Simulation summary

| Compound | Symmetry | Case | measured | Theory | Remark | Calculated Eg [eV] |
|---|---|---|---|---|---|---|
| Zr8C4N | R-3m | - | - | HSE06 | - | 0.00 |
| Ni2PtPdSi4 | Pm | - | - | WC | - | 0.00 |
| HfCaSb2 | R-3m | - | - | revTPSS | - | 0.00 |
| Ga2In2Bi2Se9 | C2/m | - | - | HSE06+D3 | doubtful: the cell's symmetry or starting geometry may have kept it from a lower structure | 0.62 |
| ZrNbTe4 | C2/m | sheet, 1 layer | - | LDA | - | 0.00 |
| V4SiSe8 (001) surface | F-43m | t_film = 10.0 Å | - | PBEsol+DMFT | - | 0.00 |
| CaAg2Ga | Pnma | - | - | HSE06 | - | 0.00 |
| Zr2Se3Te | Cc | sheet, 1 layer | - | r²SCAN+D3(BJ) | - | 0.50 |
| InCu3Ag | P-1 | - | - | HSE06 | - | 0.00 |
| GaCd2AgSe4 | I-42m | - | GaCd2AgSe4 (phase not stated): band gap = 1.7 eV (293 K, approximate value) | LDA | - | 0.17 |
| Ag3Pd2Mg3 | P-62m | - | - | LDA | - | 0.00 |
| Ru2Rh | P-3m1 | (0001) surface, 12.8 Å film | - | HSE06 | - | 0.00 |
| Ta4Se3S5 | Cm | - | - | r²SCAN+D3(BJ) | - | 0.00 |
| B4PAs2Sb | Cm | (010) surface, 3.4 Å film | - | HISS+SOC | - | 2.25 |
| Ti4CN3 (010) surface | P2/c | t_film = 12.0 Å | - | HSEsol | - | 0.00 |
| ordered Ta0.5Nb2.5Co2Cu | I4/mmm | - | - | HSE06 | - | 0.00 |